According to PBEsol, TaNbSbO7F [Amm2] (remark: doubtful: the cell and its end members may not have kept one structure) has a mixing energy relative to Nb2SbO7F and Ta2SbO7F in the Cmmm structure of -0.038 meV atom⁻¹.